## hexagonal WO<sub>3</sub> (space group P6/mmm, no. 191), (11-20) in-plane biaxial strain of +1%
HSE results
calculated minimum direct band gap: 2.448 eV
energy difference ΔE with respect to the unstrained lattice: 4.651 meV atom⁻¹
mean in-plane stress σ<sub>∥</sub> (positive = tensile): 5.253 GPa
experiment: unstrained WO3 (P21/c): smallest direct gap 3.5 eV (direct optical gap, photoelectrochemical)

## Al<sub>2</sub>GeS (space group I-42d, no. 122), 2 GPa
GGA-PBEsol results
calculated minimum direct band gap: 1.395 eV

## RbKSrCr<sub>2</sub>O<sub>8</sub> (space group R3m, no. 160), (0001) in-plane biaxial strain of +3%
r²SCAN results
calculated minimum direct band gap: 3.313 eV

## CF<sub>2</sub>OS (space group P2<sub>1</sub>/c, no. 14), biaxially strained by -2.25% in the (010) plane, cell otherwise fixed
HSE06+D3 results
calculated minimum direct band gap: 4.969 eV